First-principles data

According to r2SCAN, AlZnAu₂ (space group C2/m, no. 12) has an electronic density of states N(EF) with SO coupling of 0.23 per eV per atom.
According to r2SCAN, Ni₄MnTa (space group F-43m, no. 216) has a bulk modulus B of 217 GPa.
At the r2SCAN level, SnAg₃Mg₄ (space group R-3m, no. 166) shows a plasma frequency of 6.59 eV, a vF,rms of 10.8 ×10⁵ m/s, a resistivity–mean free path product (ρλ) of 12.7 ×10⁻¹⁶ Ω m², a minimum plasma energy ħω_p of 6.58 eV, a maximum plasma energy ħω_p of 6.62 eV and a resistivity–mean free path product along the best axis of 12.6 ×10⁻¹⁶ Ω m².
According to HSE06, CoCaK₂F₆ (space group P2/m, no. 10) has a computed minimum direct band gap of 5.18 eV.
At the r2SCAN level, ScZr2Ru3 (space group P-3m1) shows a cell volume per atom of 17.0 Å³ per atom.
According to r2SCAN+U+rVV10 shifted to the HSE06 gap, TcNiBr₆ (space group P-31m, no. 162) has a refractive index at 589 nm (E ⊥ c) of 2.42 and a refractive index along the c axis at 589 nm of 2.63.
According to r2SCAN+rVV10, silver antimony selenide (AgSbSe₂) (space group C2/c, no. 15) has a number of 4d electrons per silver atom in filled states of 9.8, an occupied Ag 4d band center relative to the valence band maximum of -3.87 eV, a number of 5s electrons per antimony atom in filled states of 1.9, an occupied Sb 5s band center relative to the valence band maximum of -8.74 eV, a number of 5p electrons per antimony atom in filled states of 2.5 and a number of 4p electrons per selenium atom in filled states of 4.6.
At the r2SCAN level, Al₃Ir₄Fe (space group P4/mmm, no. 123) shows a saturation magnetisation μ_0M_s of 0.50 T and a spin polarization at the Fermi level of -55 %.
At the r2SCAN level, ZnPdCa₂ (space group P4/mmm, no. 123) shows a reflectivity (450 nm) of 44 %, a reflectivity (550 nm) of 65 %, a reflectivity (633 nm) of 71 % and a reflectivity (650 nm) of 70 %.
According to r2SCAN shifted to the HSE06 gap, ZnCoGd₂As₂O₂ (space group P-4m2, no. 115) has a refractive index at 589 nm (E ⊥ c) of 4.02 and a refractive index along the c axis at 589 nm of 3.07.
According to r2SCAN+rVV10, Rb3Pb2I2Br5 (space group I4/mmm) has an E_hull of 58 meV atom⁻¹, an E_coh per atom of 2.99 eV per atom, a density of 4.34 g/cm^3 and a heat of formation with spin-orbit effects included of -1.358 eV per atom.
At the r2SCAN+rVV10 level, C₁₂H₁₀N₂O₃ (space group P-1, no. 2) shows a number of 2p electrons per nitrogen atom in filled states of 2.5 and an occupied N 2p band center relative to the valence band maximum of -6.63 eV.
According to r2SCAN, Cu₈Pt₂Rh (space group C2/m, no. 12) has a number of 4d electrons per rhodium atom in filled states of 8.7, an occupied Rh 4d band center relative to the Fermi level of -2.09 eV, a number of 5d electrons per platinum atom in filled states of 9.2, an occupied Pt 5d band center relative to the Fermi level of -3.26 eV, a number of 3d electrons per copper atom in filled states of 9.8 and an occupied Cu 3d band center relative to the Fermi level of -2.68 eV.
At the r2SCAN+U level, Fr3CrF6 (space group Fm-3m) shows a separation of the two highest valence bands in the VBM spin channel of 0.00 eV and a splitting between the highest spin-up and highest spin-down valence states of 2.32 eV.
According to HSE06, K₃SiS₃ (space group C2/m, no. 12) has a computed minimum direct band gap of 4.23 eV and a computed band gap with SOC of 4.01 eV.
According to r2SCAN+rVV10, NiSbTe₃ (space group C2/m, no. 12) has an imaginary part of the interband dielectric function at 3 eV of 14 and an imaginary part of the interband dielectric function at 5 eV of 5.4.
According to r2SCAN, PuCaNaF₆ (space group P3, no. 143) has a net spin moment of 0.00 μB/atom.
At the r2SCAN+rVV10 level, In2Sn2Bi (space group P-3m1) shows a ⟨V_Bader⟩(In) of 26.0 Å3, a ⟨V_Bader⟩(Sn) of 27.4 Å3 and a ⟨V_Bader⟩(Bi) of 30.4 Å3.
According to HSE06, PuInBr₅ (space group P-1, no. 2) has a computed Eg of 0.43 eV.
According to r2SCAN, Hf2Pd (space group I4/mmm) has a ρλ along the worst axis of 12.2 ×10⁻¹⁶ Ω m².
At the r2SCAN level, Ni₅BaGe₂ (space group Immm, no. 71) shows a dNN(Ni–Ge) of 2.30 Å and a dNN(Ba–Ge) of 3.20 Å.
At the r2SCAN level, MgNi11 (space group C2/m) shows a ⟨V_Bader⟩(Mg) of 4.6 Å3 and a ⟨V_Bader⟩(Ni) of 11.4 Å3.
According to r2SCAN+rVV10, Ga₂ZnTe₂S₂ (space group C2, no. 5) has an occupied Te 5s band center relative to the valence band maximum of -10.95 eV, a number of 5p electrons per tellurium atom in filled states of 4.4, an occupied Te 5p band center relative to the valence band maximum of -2.47 eV, a number of 3p electrons per sulfur atom in filled states of 4.7 and an occupied S 3p band center relative to the valence band maximum of -3.35 eV.
At the r2SCAN+rVV10 level, PuThRb₂S₄ (space group P2/m, no. 10) shows a number of 5f electrons per plutonium atom in filled states of 5.6, an occupied Pu 5f band center relative to the Fermi level of -0.74 eV, a number of 3p electrons per sulfur atom in filled states of 4.7 and an occupied S 3p band center relative to the Fermi level of -4.12 eV.